Computed values

1. CdSnI6 (R3): r²SCAN+rVV10 shear modulus 8 GPa, Young's modulus 20 GPa
2. LiMg2GeO3N (Pmn21): r²SCAN mean electron mass 0.38 electron masses
3. MgHg3As16 (P1), temperature: 600, bands: hse06, carriers: electrons, doping: 19: perturbation theory (r²SCAN) electronic permittivity, as AMSET was given it 14.3
4. Al2SnSi2O8 (C2/c), temperature: 300: r²SCAN share of the heat-carrying phonons' scattering that is by four-phonon collisions at 300 K by the Boltzmann equation in r2SCAN 15.8 %, free path beyond which half of the heat is carried at 300 K by the Boltzmann equation in r2SCAN 14.9 nm
5. V4P3N (P63/mmc): r²SCAN (remark: the magnetic order is undecided) net moment 0.00 μB per atom
6. Mn2W3O8 (P63mc): r²SCAN+U energy of formation -1.99 eV per atom
7. scheelite-type SrCrO4 (123) surface, non-spin-polarized: r²SCAN ionization potential 7.47 eV
8. LiScAl2 (100) surface (P4/mmm): r²SCAN+rVV10 surface energy 1.27 J/m²
9. Mg3GeSbN5 (P21): r²SCAN+rVV10 volume 12.7 Å³ per atom
10. Ta2B (I4/mcm): r²SCAN density 15.20 g/cm³, energy above competing phases 33 meV/atom, cohesive energy 7.95 eV/atom, states at Fermi level 0.44 per eV per atom [measured: density = 15.18 g/cm³ (C16, X-ray density)]
11. CsInSb3As (Pnma): r²SCAN density 5.24 g/cm³, energy above competing phases -14 meV/atom, cohesive energy 2.64 eV/atom
12. alpha-MnS (Fm-3m), gap: G0W0, wavelength: 193, period: 100, width: 30, height: 150: r²SCAN with the gap of VASP's G₀W₀@r²SCAN, with independent particles film's refractive index n at 193 nm 2.40, film's extinction coefficient k at 193 nm 1.48
13. Ag2PtO3 (C2/m): r²SCAN energy of formation -0.36 eV per atom
14. Ruddlesden-Popper Sr3Hf2O7 (Cmc21): r²SCAN, of the electrons alone, at long wavelengths birefringence 0.014, refractive index 1.968
15. BePdSe2 (101) surface (P42/mmc): r²SCAN (remark: may be polar) surface energy 0.78 J/m²
16. Nb2Ru6B (Fm-3m), spin-orbit: if heavy: linear response in r²SCAN electron-phonon coupling λ 0.43